Simulation summary

Pr-Ni compound Pr3Ni (Pnma), (0 1 0) slab; DFT (r2SCAN) (remark: on (010), O next to Pr, H to Ni and Pr); energy of H2O's fragments side by side in r2SCAN -2.93 eV
scandium hafnium antimonide ScHf2Sb (Cmcm), (0 1 0) slab; DFT (r2SCAN) (remark: on (010), next to Sc); energy of H2O's fragments side by side in r2SCAN -1.87 eV